clean c-TaN(100), distorted, reaction Mo(PhEt)2 → C16H19Mo* + H* (by C-H scission, on the surface's metal atoms; Mo(PhEt)2 = bis(ethylbenzene)molybdenum), lateral cell area 1.54 nm², under 10 Pa of gas / transition-state theory on optB88-vdW//r2SCAN+rVV10 (remark: r2SCAN+rVV10 missed its lab check on sticking probabilities; a higher saddle may lie on the way; a structure isn't fully relaxed; its electronic state is in doubt; the adsorbed molecule has a nearly broken bond; the ideal slab's distortion is peculiar to this cell) / activation energy of the reaction from the adsorbed state, from the local Arrhenius slope at 250 °C 0.43 eV / log10 of the first-order rate constant for reaction of the adsorbed species, in s⁻¹, at 250 °C 9.7
bare W(110), reaction AlMe2(OiPr) → AlC4H10O* + CH3* (AlMe2(OiPr) = isopropoxodimethylaluminium) at a full inhibitor layer of butanethiol (bound by BuSH → C4H9S* + ½ H2; 6.1 per nm²), 1.48 nm² cell, gas at 10 Pa / transition-state theory on rev-vdW-DF2//r2SCAN+rVV10 (remark: not checked against measurements; from a constrained structure, not a true saddle; the inhibitors move aside, over an unknown barrier; the top may be a constrained point on the way into the layer; with estimated vibrations) / activation energy of the reaction from the adsorbed state, from the local Arrhenius slope at 250 °C 3.60 eV / log10 of the first-order rate constant for reaction of the adsorbed species, in s⁻¹, at 250 °C -23.9 / lg of the reactive collision probability at the surface at 250 °C -39.4
bare Ru(10-10), reaction Hf(NMe2)4 → C8H23HfN4* + H* (by C-H scission; Hf(NMe2)4 = tetrakis(dimethylamido)hafnium) at a full inhibitor layer of (dimethylamino)trimethylsilane (bound by SiMe3(NMe2) → SiC5H14N* + ½ H2; 2.2 per nm²), 0.92 nm² cell, gas at 10 Pa / transition-state theory on optB88-vdW//r2SCAN+rVV10 (remark: not checked against measurements; its electronic state is in doubt; r2SCAN+rVV10's magnetism here may be an artefact; with estimated vibrations) / log10 kr (reverse reaction, kr in s⁻¹) at 250 °C 9.8 / lg of the reactive collision probability at the surface at 250 °C -6.3
bare C54-TiSi2(001), reaction Hf(NMe2)4 → Hf(NMe2)3* + NMe2* (Hf(NMe2)4 = tetrakis(dimethylamido)hafnium) at a full inhibitor layer of (dimethylamino)trimethylsilane (bound by SiMe3(NMe2) → SiC3H9* + C2H6N*; 1.3 per nm²), less one molecule per cell,, 1.57 nm² cell, gas at 10 Pa / transition-state theory on rev-vdW-DF2//r2SCAN+rVV10 (remark: not checked against measurements; the slab has a lower form; with estimated vibrations) / activation energy of the reaction from the adsorbed state, from the local Arrhenius slope at 250 °C 0.51 eV / log10 of the first-order rate constant for reaction of the adsorbed species, in s⁻¹, at 250 °C 8.2